Calculated properties

| Compound | Space group | Theory | Volume [Å³ per atom] |
|---|---|---|---|
| Mn2Co2Al3In | Fmmm, no. 69 | DFT (PBE) | 13.2 |
| Co4Ag5Sn3 | P3m1, no. 156 | DFT (PBEsol) | 15.6 |
| WMoO6 | P4mm, no. 99 | DFT (PBE) | 14.4 |
| AuCuSn2 | P-3m1, no. 164 | DFT (PBEsol) | 20.3 |